First-principles data

W_In-H complex near the amorphous Al2O3/bixbyite In2O3(001) interface, 6.6 Å inside the bixbyite In2O3 layer, measured from interface 1
functional: HSE06
remark: one site in one model; the passivant doesn't stay bonded at the defect; an unsure charge correction; this method missed its lab check
+4/+3 transition level above the VBM of bixbyite In2O3: 2.48 eV